GaAl₃N₃As (space group P3m1), (112̄0) face, 6.5 Å thick film; v2-sregTM; ionisation energy: 4.7 eV
Mg2CdZn2S5 (space group I-4m2), (100) surface, 5.9 Å film; PBEsol; ionisation energy: 5.9 eV
Al2O3 (space group P21/c), (010) surface, 18.0 Å film; rSCAN; ionisation energy: 7.7 eV
Cd2SiO4 (space group Fddd), (001) surface, 11.8 Å film; r2SCAN+D3(BJ)-ATM; ionisation energy: 7.0 eV
CaBiS₂Cl (space group C2/m), (100) face, 13.2 Å thick film; BEEF-vdW; ionisation energy: 5.7 eV
NaAg₂AsO₄ (space group I4̄2m), (100) face, 9.9 Å thick film; r2SCAN+D3(BJ)-ATM; ionisation energy: 5.6 eV
indium gallium sulfide InGaS₂ (space group P6₃mc), two-dimensional crystal, 3-layer; r2SCAN+D4 (remark: doubtful); ionisation energy: 6.6 eV
Rb₂CaCl₂I₂ (space group I4/mmm), (100) face, 13.3 Å thick film; r2SCAN; ionisation energy: 5.6 eV
WMoSSe3 (space group P21/m), sheet, 2 layers; LDA; ionisation energy: 5.2 eV
CoPTe (space group P2₁3), (001) face, 8.6 Å thick film; mTASK; ionisation energy: 4.6 eV
ZrSSe (space group P2/m), two-dimensional crystal, 2-layer; vdW-DF3-opt2; ionisation energy: 6.0 eV
In2Ga3AsSb4 (space group R3m), (11-20) surface, 8.8 Å film; SOGGA; ionisation energy: 4.6 eV
Al₂PSb (space group I4̄2d), (110) face, 8.2 Å thick film; HSE12; ionisation energy: 5.8 eV
SbBO₃, substitutional P impurity at the Sb site in a sheet, 1 out of 6; r2SCAN+D3(BJ) (remark: doubtful); ionisation energy: 6.1 eV
Rb2NaRhF6 (space group Fm-3m), (110) surface, 6.0 Å film; N12; ionisation energy: 4.9 eV
rubidium potassium phosphide RbK₅P₂ (space group P3m1), (112̄0) face, 14.1 Å thick film; vdW-DF-cx; ionisation energy: 1.2 eV
hafnium zirconium titanium selenide HfZrTi₂Se₈ (space group C2/m), two-dimensional crystal, 2-layer; HSE06+D3(BJ) (remark: doubtful: this k-mesh is coarse for a metal); ionisation energy: 5.7 eV
cadmium zinc selenide Cd₂ZnSe₃ (space group P31m), (101̄0) face, 6.3 Å thick film; HSE06; ionisation energy: 6.5 eV
francium sodium phosphide FrNa₂P (space group Pmmn), (100) face, 7.4 Å thick film; r2SCAN+D4; ionisation energy: 2.6 eV
gallium aluminum nitride GaAl₄N₅ (space group Immm), (001) face, 7.2 Å thick film; LDA; ionisation energy: 4.8 eV
hafnium zirconium sulfide HfZr₃S₈ (space group R3̄m), two-dimensional crystal, 3-layer; TASK; ionisation energy: 6.9 eV
CaO3 (space group Aea2), (100) surface, 11.3 Å film; r2SCAN; ionisation energy: 4.9 eV
zirconium fluoride ZrF₄ (space group Ccce), two-dimensional crystal, 1L nanosheet; r2SCAN+D3(BJ)-ATM; ionisation energy: 10.4 eV
RaFAt (space group P4/nmm), (101) face, 8.3 Å thick film; HSE06; ionisation energy: 4.6 eV